Calculated properties

With HSE06, we obtain for ZrPdAs (#194) a calculated energy of the lowest unoccupied state relative to the highest occupied state of 0.000 eV.
With r2SCAN, we obtain for the (11-20) facet of Co2Cu3Al2 (#160) (6.5 Å slab) a DOS near E_F (about ±0.2 eV) of 0.435 states/eV per atom and a max. atomic spin moment m_s of 2.107 μ_B.
Calculations on ordered Cd0.25Zn0.625Hg0.125S0.25Te0.75 (#38) with r2SCAN yield a volumetric mass density of 5.772 g cm⁻³, a mean nearest-neighbor separation of 2.540 angstrom, a unit cell dimension a of 8.588 angstrom, a unit-cell edge length b of 8.681 angstrom, a c-axis lattice parameter of 12.21 angstrom and a mean Hg–neighbor distance (4 nearest neighbors) of 2.790 angstrom.
Calculations on the (110) facet of Ra2CaSeO6 (#225) (11.7 Å slab) with MS0 yield an electron affinity χ of 2.87 eV.
Calculations on the (001) facet of Ir2NiO6 (#136) (4.6 Å slab) with PBEsol (remark: doubtful) yield a DOS near E_F (about ±0.2 eV) of 0.861 states/eV per atom, a spin polarization near E_F of 60.80 % and a max. atomic spin moment m_s of 0.559 μ_B.
With HSE06, we obtain for the (311) facet of Pd3In (#221) (7.2 Å slab) a DOS near E_F (about ±0.2 eV) of 0.319 states/eV per atom.
Calculations on the (311) facet of L12 VRh3 (5.7 Å slab) with r2SCAN+D3(BJ) yield a work function of 4.40 eV.
With optB88-vdW, we obtain for the (001) facet of lithium hexafluorophosphate (#225) (14.6 Å slab) (remark: doubtful: it includes the strain energy of another functional's geometry) a surface energy of 0.23 J/m^2.
With HSE06, we obtain for the (11-20) facet of InNiO3 (#161) (7.8 Å slab) a max. atomic spin moment m_s of 1.100 μ_B.
Calculations on Al substituting for Zn in Au7Zn (Fm-3m) (1 in 4) with HSE06 (remark: doubtful: it includes the strain energy of another functional's geometry) yield a substitutional energy of -0.22 eV.
With HSE06, we obtain for the (100) facet of HfTi4MoN6 (#12) (13.6 Å slab) (remark: doubtful: it includes the strain energy of another functional's geometry) a surface energy of 2.53 J/m^2.
Calculations on Nb substituting for Sc (11-fold site) in Sc4Ir2Au (R-3m) (1 in 16) with r2SCAN-L yield a DOS near E_F (about ±0.4 eV) of 0.585 states/eV per atom.